| Formula | Space group | Case | Functional | Remark | Result |
|---|---|---|---|---|---|
| rhombohedral In4 Mg1 Mn1 S8 | R3m | - | PBEsol+DMFT | - | maximum PM-phase persistent d-shell moment 4.484 μB; max. d-shell μ_inst 4.529 μB |
| hexagonal Cu1 Mg3 Si2 Y3 | P-62m | lutetium-on-yttrium substitution (Lu_Y), 1/9 substitution | HSE | - | density of states N(E) averaged over approximately EF ± 0.4 eV 0.258 states/eV per atom |
| PtNiCuAl | Pmmm | neutral H interstitial, 32-atom cell, from the pure elements | GGA-PBEsol | - | energy of formation 0.10 eV |
| Y4Ru3In | P4/mmm | Ge substituting for In, 1 in 4 | r²SCAN | - | density of states N(E) averaged over approximately EF ± 0.4 eV 0.530 states/eV per atom |
| orthorhombic Mg1 Sc3 Zn1 | Cmcm | - | GGA-PBEsol | without LO-TO splitting | highest phonon wavenumber at q = 0 (without LO–TO splitting) 283 cm⁻¹ |
| tetragonal Mo5 W4 Zr1 | P4/mmm | (101) facet, 12.4 Å thin film | r²SCAN | - | average nearest-neighbor distance ⟨dNN⟩ 2.656 angstrom; slab thickness between the outermost nuclei 11.63 angstrom; shortest interatomic distance d_min 2.500 angstrom |
| trigonal Al2 Fe1 La3 O9 | P-3m1 | neutral lanthanum vacancy (V_La) (site 1 of 2), periodic cell with 45 atoms | PBE0 | - | computed HOMO-LUMO energy gap ΔEHL 3.347 eV; net spin magnetic moment per cell 6 μB; maximum local spin moment 1.877 μB |
| Pd2AuSn4 | C2/m | - | PET-OMat-S (machine-learned potential) | - | volume 22.8 Å3/atom |
| trigonal ordered In0.5Al0.5P0.25As0.75 | P3m1 | neutral phosphorus on the indium site (P_In) (site 2 of 2), 32-atom supercell, referenced to the pure elements | BLYP | doubtful: it includes the strain energy of another functional's geometry | energy of formation 1.55 eV |
| tetragonal Ag1 In4 Ni1 | P4/mmm | neutral nickel on the silver site (Ni_Ag), 24-atom supercell, referenced to the pure elements | r²SCAN+rVV10 | - | energy of formation -0.33 eV |
| orthorhombic Ba1 Pt1 Zn3 | Cmc21 | (010) facet, 18.0 Å thin film | r²SCAN+SOC | - | density of states N(E) averaged over approximately EF ± 0.2 eV 0.467 states/eV per atom |
| triclinic Cd3 Hg3 Se2 Te4 | P1 | arsenic-on-tellurium substitution (As_Te) (4-fold site), 1/8 substitution | r²SCAN-L | doubtful: it includes the strain energy of another functional's geometry | substitution energy E_sub 1.20 eV |
| CaSnBr4 | C2/m | neutral Ca vacancy, 36-atom cell, from the pure elements | rVV10 | - | energy of formation 6.65 eV |
| orthorhombic In2 Sn5 | Immm | - | HSE | doubtful: it includes the strain energy of another functional's geometry | E_form 0.14 eV per atom |
| orthorhombic In4 Ir1 Sr1 | Pmma | lead-on-indium substitution (Pb_In) (next to 2 Ir), 1/16 substitution | GGA-PBEsol | - | density of states N(E) averaged over approximately EF ± 0.4 eV 0.254 states/eV per atom |
| Rb7Au5O2 | Immm | F substituting for O, 1 in 4 | DFT-LDA | doubtful: it includes the strain energy of another functional's geometry | substitution energy E_sub -0.61 eV |
| hexagonal Br3 Ni1 Rb1 | P63/mmc | (11-20) facet, 10.9 Å thin film | HSE | not the ground state | maximum local spin moment 1.648 μB |
| cubic F6 Fr3 Ir1 | Fm-3m | (110) facet, 13.6 Å thin film | HSE12s | doubtful: the cells may differ in a second way, such as a distortion that only some of them made, so their differences needn't come from the stated change | computed Eg (direct) 3.401 eV |
| orthorhombic ordered MnGa0.25Al0.75 | Pmmm | - | r²SCAN | - | lattice constant a 3.688 angstrom; lattice constant b 3.816 angstrom; lattice constant c 7.641 angstrom |
| monoclinic Fe3 Pt5 | C2/c | cobalt-on-iron substitution (Co_Fe) (next to 4 Fe and 8 Pt), 1/12 substitution | r²SCAN | - | lattice constant a 10.45 angstrom; lattice constant b 9.493 angstrom; lattice constant c 5.198 angstrom; average nearest-neighbor distance at the 12-coordinate dopant site 2.682 angstrom; ΔV_atom/V_atom -0.257 % |
| Cu1 Ta1 Zn2 | - | (110) slab, ~8 Å thick, outermost Cu replaced by Au | r²SCAN | - | work function φ 4.50 eV |
| CdZn3S3Se | Cm | - | DFT-LDA | - | computed largest gap near EF 1.482 eV; computed HOMO-LUMO energy gap ΔEHL 1.482 eV |
| tetragonal Ge1 La1 Ti1 | P4/nmm | (100) facet, 6.2 Å thin film | HSE12s | doubtful | work function φ 3.28 eV |
| tetragonal Ba2 La1 Rh1 | P4/nmm | - | PET-OMat-S (machine-learned potential) | - | frequency of the lowest Γ-point optical mode (negative values denote imaginary frequencies) 17.97 cm⁻¹ |